Calculated properties

crystal & symmetry & method & result \\
\hline
Mn2GaC & R-3m & DFT-r2SCAN & interband part of Im ε(ω) at a photon energy of 0.5 eV 42; interband part of Im ε(ω) at a photon energy of 0.75 eV 31; interband part of Im ε(ω) at a photon energy of 1 eV 25; interband part of Im ε(ω) at a photon energy of 1.25 eV 29; interband part of Im ε(ω) at a photon energy of 1.5 eV 32; interband part of Im ε(ω) at a photon energy of 2 eV 29 \\
C19H17ClO & P2_1 & r²SCAN+rVV10 & a-axis hole mass m_h,a 17 m_0; hole effective mass along the b axis 23 m_0 \\
Rb2Ag2NpS4 & C2/m & r²SCAN+rVV10 & magnetization M 0.0 μB per atom \\
Ni2CuIn & Pmmn & DFT-r2SCAN & worst-axis resistivity scaling figure of merit ρ_0 × λ 13.2 ×10⁻¹⁶ Ω m² \\
FrPt(SO4)2 & P-1 & DFT-r2SCAN & splitting between the top valence band and the next same-spin band 0.12 eV \\
Rb2Te3 & Pnma & r²SCAN+rVV10 & calculated electronic band gap 0.9 eV \\
Y2Zn6Ge3 & P-62m & DFT-r2SCAN & unscreened Drude plasma energy 2.23 eV; smallest principal value of unscreened ħω_p 2.04 eV; first (lowest) plasmon energy 14.79 eV; solar absorptivity of the opaque material 43 %; T_vis of a 10 nm film 10 %; hyperbolic bandwidth 0.00 eV \\
SrPbBr2F2 & P4mm & DFT-r2SCAN & hole effective mass in the ab plane 2.2 m_0; m*_h,∥c 3.4 m_0 \\
Lu2CoAl3 & P6_3/mmc & DFT-r2SCAN & V_zz at the Lu nucleus 6.97 ×10²¹ V/m²; Lu-site field-gradient asymmetry parameter 0.06; Lu quadrupolar coupling magnitude 588 MHz; highest Lu NQR frequency 126 MHz; V_zz at the Co nucleus -2.00 ×10²¹ V/m²; Co-site field-gradient asymmetry parameter 0.93 \\
Sc3Ir2Pd & P4/mmm & DFT-r2SCAN & ω_p 4.74 eV; root-mean-square Fermi velocity 6.24 ×10⁵ m/s; interconnect figure of merit ρλ 15.0 ×10⁻¹⁶ Ω m²; smallest intraband plasma frequency 3.30 eV; maximum plasma frequency 6.76 eV; ρ_0λ along the best axis 8.05 ×10⁻¹⁶ Ω m² \\
CsVO2(SeO3) & P2_1 & DFT-r2SCAN & density of states effective mass for electrons 9.8 m_0; effective DOS N_c (T = 300 K) 7.6e+20 cm⁻³; energy of the next conduction band above the lowest one 0.00 eV; effective mass of holes 21 m_0; hole DOS effective mass 10 m_0; VB effective density of states at 300 K 8.1e+20 cm⁻³ \\
Ca3Ga2Si2 & Immm & DFT-r2SCAN & stiffness matrix element C11 148 GPa; stiffness matrix element C12 18.9 GPa; stiffness matrix element C13 27.1 GPa; stiffness matrix element C22 93.5 GPa; stiffness matrix element C23 24.8 GPa; stiffness matrix element C33 124 GPa \\
MgAl2O4 & R3m & DFT-r2SCAN & in-plane electron effective mass m*_ab 0.41 m_0; effective mass of electrons along the crystallographic c axis 0.60 m_0 \\
CaCoCuGe2 & I-4m2 & DFT-r2SCAN & Ge 4p electron count per atom (filled states) 3.5; centroid of the occupied Ge 4p PDOS (E_F = 0) -3.21 eV \\
SrSe3 & P-42_1m & r²SCAN+rVV10 & convex hull distance ΔE_hull 32 meV per atom; E_coh 3.67 eV/atom; D_calc 5.26 g/cm^3 \\
monoclinic FeNbO4 & P2/c & r²SCAN+U & largest spin magnetic moment in an atom-centered sphere 3.99 Bohr magnetons \\
Sc3Pd2Ga3 & P-62m & DFT-r2SCAN & average Bader volume of Sc 11.1 Å^3; average Bader volume of Pd 22.8 Å^3; average Bader volume of Ga 21.9 Å^3 \\
Cu3(PO4)2 & P2_1/c & DFT-r2SCAN & hole effective mass at 10° from the normal to the ab plane 1.8 m_0; m* of holes at 10° from the a-axis 8.4 m_0 \\
PbAs2O6 & P-31m & DFT-r2SCAN & energy separation between the two highest valence bands 1.31 eV \\
Sc3Al3C2O5 & P6_3/mmc & DFT-r2SCAN & average Bader volume of Sc 8.6 Å^3; average Bader volume of Al 3.9 Å^3; average Bader volume of C 19.3 Å^3; average Bader volume of O 13.7 Å^3 \\
Li4Cr2Sn3V3O16 & P1 & r²SCAN+U & J_s 0.039 T \\
ZnNiFeF6 & P4_2nm & r²SCAN+U & magnetization M 0.2 μB per atom \\
Y3Ni2RhIn3 & P-62m & DFT-r2SCAN & In 5s electron count per atom (filled states) 1.1; centroid of the occupied In 5s PDOS (E_F = 0) -5.97 eV; In 5p electron count per atom (filled states) 2.3; centroid of the occupied In 5p PDOS (E_F = 0) -2.43 eV \\
PdAsSe & P213 & DFT-r2SCAN & interband part of Im ε(ω) at a photon energy of 0.5 eV 68; interband part of Im ε(ω) at a photon energy of 0.75 eV 45; interband part of Im ε(ω) at a photon energy of 1 eV 12; interband part of Im ε(ω) at a photon energy of 1.25 eV 18; interband part of Im ε(ω) at a photon energy of 1.5 eV 19; interband part of Im ε(ω) at a photon energy of 2 eV 14 \\